Simulation summary

Au9Ga2Bi [P6/mmm] | DFT (r2SCAN) | density of states at the Fermi energy including spin-orbit interaction 0.27 per eV per atom
Hf₂IrSi₂ [Immm] | DFT (r2SCAN) | density of states at the Fermi energy including spin-orbit interaction 0.50 per eV per atom | cohesive energy including spin-orbit coupling 6.54 eV/atom
Sr₅Ca₂Sn₃N₂ [Cmmm] | DFT (r2SCAN) | density of states at the Fermi energy including spin-orbit interaction 0.15 per eV per atom
Y₂Au₂GeSi [P3m1] | DFT (r2SCAN) | density of states at the Fermi energy including spin-orbit interaction 0.26 per eV per atom